First-principles data

| crystal | space group | functional | formation energy per atom [eV/atom] |
|---|---|---|---|
| rhombohedral Y2Fe17N3 | R-3m | DFT (r2SCAN) | -0.27 |
| hafnium zirconium oxide (Hf6Zr3O) | Cmc21 | DFT (r2SCAN) | -0.60 |
| intermetallic Mg2In8Sn | C2/m | DFT (r2SCAN) | -0.02 |
| copper nickel iridium oxide (CuNi2IrO6) | R3 | r2SCAN+U | -0.96 |
| intermetallic Y4Pt2Ga5 | P2/m | DFT (r2SCAN) | -0.84 |
| neodymium palladium oxide (Nd4PdO7) | P-1 | DFT (r2SCAN) | -3.14 |
| BaAg2SiTeS3 | Cm | r2SCAN+rVV10 | -0.93 |
| strontium copper indium selenide (SrCuInSe3) | P21/m | r2SCAN+rVV10 | -1.11 |